Calculated properties

MoCl5 adsorbed on (111)-oriented TiN terminated by a full monolayer of fluorine instead of the next plane of nitrogen (0.93 nm² cell, gas at 10 Pa) was studied in transition-state theory on r²SCAN+rVV10 (remark: not checked against measurements), where its log10 of the equilibrium fractional coverage of the molecular (non-dissociated) precursor state at 250 °C, ignoring its reactions equals -5.6.

Within HSE06-D3(BJ)//r²SCAN+rVV10, H2O adsorbed on a full inhibitor layer of butyltrihydroxysilane (bound by Si(nBu)(OH)3 + OH* → SiC4H11O3* + H2O; 4.2 per nm²) on a-HfO2 with a surface OH coverage of 6.7 per nm² (1.19 nm² cell) (remark: r2SCAN+rVV10 missed its lab check on layers' densities and losses; one patch of a glass that a learned potential made; the reference surface relaxed to a lower form) is found to have an E_ads of the molecule (negative = bound) of -0.75 eV.

The reaction Mo(CO)6 → Mo(CO)5* + CO at a full inhibitor layer of (dimethylamino)dimethyl(octyl)silane (bound by SiMe2(nOct)(NMe2) + H* → SiC10H23* + C2H7N; 2.8 per nm²) on a-SiO2 with a surface OH coverage of 4.1 per nm² (1.45 nm² cell) was studied in rev-vdW-DF2//r²SCAN+rVV10 (remark: not checked against measurements; a higher saddle may lie on the way; an unconfirmed saddle; one patch of a glass that a learned potential made; the slab has a lower form), where its transition-state energy referenced to the reactants at infinite separation equals 2.57 eV, its activation energy from the adsorbed state equals 3.23 eV and its ΔE‡ shift of the TS level by the inhibitor (inhibited − uninhibited, best site on each) equals 2.05 eV.